Q: What does r2SCAN give for NiIr3Si2 (space group Pmc21)?
A: The Drude plasma frequency is 2.27 eV, the RMS Fermi velocity is 2.20 ×10⁵ m/s, the resistivity–mean free path product (ρλ) is 23.1 ×10⁻¹⁶ Ω m², the minimum plasma frequency is 2.02 eV, the maximum plasma frequency is 2.47 eV and the figure of merit ρλ along the optimal transport axis is 19.4 ×10⁻¹⁶ Ω m².

Q: What does r2SCAN give for Sr4NiGa3 (space group Pmm2)?
A: The Drude plasma frequency is 2.62 eV, the RMS Fermi velocity is 3.25 ×10⁵ m/s, the resistivity–mean free path product (ρλ) is 24.9 ×10⁻¹⁶ Ω m², the minimum plasma frequency is 1.84 eV, the maximum plasma frequency is 3.05 eV and the figure of merit ρλ along the optimal transport axis is 19.6 ×10⁻¹⁶ Ω m².

Q: What does r2SCAN give for Au3Ge2Sb2 (space group P-1)?
A: The Drude plasma frequency is 7.33 eV, the RMS Fermi velocity is 10.6 ×10⁵ m/s, the resistivity–mean free path product (ρλ) is 10.4 ×10⁻¹⁶ Ω m², the minimum plasma frequency is 5.90 eV, the maximum plasma frequency is 8.01 eV and the figure of merit ρλ along the optimal transport axis is 8.68 ×10⁻¹⁶ Ω m².

Q: What does r2SCAN give for LaCu2Si (space group P63/mmc)?
A: The Drude plasma frequency is 4.18 eV, the RMS Fermi velocity is 5.68 ×10⁵ m/s, the resistivity–mean free path product (ρλ) is 17.3 ×10⁻¹⁶ Ω m², the minimum plasma frequency is 3.40 eV, the maximum plasma frequency is 4.52 eV and the figure of merit ρλ along the optimal transport axis is 15.9 ×10⁻¹⁶ Ω m².

Q: What does r2SCAN give for La2Rh4PtB4 (space group Fmmm)?
A: The Drude plasma frequency is 2.82 eV, the RMS Fermi velocity is 3.22 ×10⁵ m/s, the resistivity–mean free path product (ρλ) is 21.4 ×10⁻¹⁶ Ω m², the minimum plasma frequency is 2.36 eV, the maximum plasma frequency is 3.50 eV and the figure of merit ρλ along the optimal transport axis is 15.9 ×10⁻¹⁶ Ω m².

Q: What does r2SCAN give for Ca3Pd2Ge4 (space group C2/m)?
A: The Drude plasma frequency is 3.34 eV, the RMS Fermi velocity is 4.61 ×10⁵ m/s, the resistivity–mean free path product (ρλ) is 22.3 ×10⁻¹⁶ Ω m², the minimum plasma frequency is 2.38 eV, the maximum plasma frequency is 4.27 eV and the figure of merit ρλ along the optimal transport axis is 15.0 ×10⁻¹⁶ Ω m².

Task: estimate the r2SCAN result for La4ZnGa3 (space group I4/mmm).
Answer: Drude plasma frequency 2.90 eV, RMS Fermi velocity 3.24 ×10⁵ m/s, resistivity–mean free path product (ρλ) 23.4 ×10⁻¹⁶ Ω m², minimum plasma frequency 2.78 eV, maximum plasma frequency 3.12 eV and figure of merit ρλ along the optimal transport axis 23.2 ×10⁻¹⁶ Ω m²

Q: What does r2SCAN give for Ti4Mn3Ir (space group Pmmm)?
A: The Drude plasma frequency is 4.36 eV, the RMS Fermi velocity is 4.12 ×10⁵ m/s, the resistivity–mean free path product (ρλ) is 12.3 ×10⁻¹⁶ Ω m², the minimum plasma frequency is 4.00 eV, the maximum plasma frequency is 4.76 eV and the figure of merit ρλ along the optimal transport axis is 9.72 ×10⁻¹⁶ Ω m².